Calculated properties

SrPt5Sb [P-1], neutral Sr vacancy (18-fold site), 42-atom cell by r²SCAN → average outward breathing displacement of the defect's nearest neighbours -0.136 Å, maximum host-atom displacement Δr_max 0.636 Å
RbSr2TaO5(010) slab [Immm], slab thickness = 9.4 Å by GGA-PBEsol → surface energy σ 1.05 J/m²
IrNi6Ag [P4/mmm] by HSE (remark: doubtful) → net spin moment 0.80 μ_B/atom
LaSnSbO6 [P312], (11-20) surface, 8.0 Å film by r²SCAN → surface energy σ 1.42 J/m²
Sr3PtGa3Ge2 [P31m], neutral Va_Ge, 27-site supercell, all Δμ = 0 relative to the elemental phases by SevenNet-l3i5 (machine-learned potential) → defect formation energy 0.40 eV
Tl2Cu2SnSe4 [Fmm2], neutral Va_Se (site 1 of 2), 36-site supercell, all Δμ = 0 relative to the elemental phases by r2SCAN+rVV10 (remark: doubtful: it includes the strain energy of another functional's geometry) → defect formation energy 1.22 eV
FePd3Cu(010) slab [Cmcm], slab thickness = 8.9 Å by HSE → electronic DOS in a window of about ±0.2 eV centered on the Fermi energy 0.253 states/eV per atom, spin polarization P close to the Fermi level -32.35 %, maximum local spin moment 3.812 Bohr magnetons
Cu3AgZn2Sn2S8 [P1] by revM06 (remark: doubtful: it includes the strain energy of another functional's geometry) → ΔE_mix vs. Pmc21 Cu2ZnSnS4 and Pmc21 Ag2ZnSnS4 5.433 meV per atom
BiSbSTe2 [Cm], two-dimensional crystal, 2-layer by rev-vdW-DF2 (remark: doubtful) → valence band maximum below the vacuum level 4.70 eV
MnIn2S2Se2 [Cm], Fe_Mn, 1 out of 4 by GGA-PBEsol → electronic DOS in a window of about ±0.4 eV centered on the Fermi energy 0.265 states/eV per atom, spin polarization P close to the Fermi level 39.70 %, total spin moment per cell 0.658 Bohr magnetons, maximum local spin moment 3.880 Bohr magnetons
Ba5Ag3 [Fmmm], Mg_Ag (10-fold site), 1 out of 12 by r²SCAN → electronic DOS in a window of about ±0.4 eV centered on the Fermi energy 1.011 states/eV per atom
In7Te10 [R32] by HSE → calculated widest band gap in the vicinity of the Fermi level 1.764 eV, calculated energy gap between occupied and unoccupied states 1.764 eV
BaZnTiSe4(100) slab [P4/nbm], slab thickness = 4.1 Å by r²SCAN → valence band maximum below the vacuum level 5.74 eV
ZrS2(001) slab [Fd-3m], slab thickness = 5.1 Å by r²SCAN → EA 4.59 eV
YSc2Al6(10-10) slab [P6/mmm], slab thickness = 6.7 Å by r2SCAN+SOC → WF 4.44 eV
NbMnIrAl(110) slab [F-43m], slab thickness = 4.3 Å by HISS → net spin moment 0.60 μ_B/atom
ordered CdS0.25Se0.25Te0.5 [Pmmm] by MS2 → electronic DOS in a window of about ±0.4 eV centered on the Fermi energy 0.294 states/eV per atom
Cu3AsS4 [P-43m] by TPSS (remark: doubtful: the average over energy may be far from the value at the Fermi level itself, and can even change the other way) → electronic DOS in a window of about ±0.4 eV centered on the Fermi energy 0.366 states/eV per atom
MnCoNi2 [I4/mmm] by GGA-PBEsol → net spin moment 1.20 μ_B/atom
CoNi2Zn [P4/mmm], (110) surface, 7.1 Å film by r²SCAN → WF 4.68 eV
Mg2V3O8(100) slab [C2/m], slab thickness = 4.9 Å by HISS → maximum local spin moment 0.851 Bohr magnetons
MgTi2Rh3 [P4/mmm] by GGA-PBEsol → electronic DOS in a window of about ±0.4 eV centered on the Fermi energy 0.765 states/eV per atom
RuCo3(11-20) slab [P-6m2], slab thickness = 7.7 Å by LDA → net spin moment 1.16 μ_B/atom
LaPdCuZn [R3m], In substituting for Zn, 1 in 8 by HSE → electronic DOS in a window of about ±0.4 eV centered on the Fermi energy 0.491 states/eV per atom
ordered In0.5Al0.5As0.5Sb0.5(110) slab [Pmn2_1], slab thickness = 7.5 Å by SCAN → valence band maximum below the vacuum level 5.16 eV
LaInO3 [P6_3/mmc], Sr_La, 1 out of 6 by r2SCAN+D3(BJ)-ATM → total spin moment per cell 1 Bohr magnetons, maximum local spin moment 0.083 Bohr magnetons
Cd2Zn6SeSTe6 [Cm] by HSE → calculated band-gap energy 1.69 eV
Sr2AgGa4Ge3 [C222], Si_Ga (site 2 of 3), 1 out of 12 by LDA → electronic DOS in a window of about ±0.4 eV centered on the Fermi energy 0.335 states/eV per atom
HfTi2N3 [C2/m] by r²SCAN → unit-cell parameter a 9.715 Å, b-axis length 4.348 Å, c 6.160 Å, ρ_calc 8.496 g/cc, mean NN distance 2.119 Å, ∠(a, c) of the conventional cell 108.2 degrees
MgYZn4 [P6/mmm], neutral Mg_i, 36-site supercell, all Δμ = 0 relative to the elemental phases by GGA-PBEsol → defect formation energy 1.22 eV
MgZnSn2P4O16 [C2/m] by MACE-MPA-0 (machine-learned potential) → formation enthalpy -2.26 eV per atom
Ta3WRu2(001) slab [Imma], slab thickness = 13.4 Å by r²SCAN → electronic DOS in a window of about ±0.2 eV centered on the Fermi energy 0.597 states/eV per atom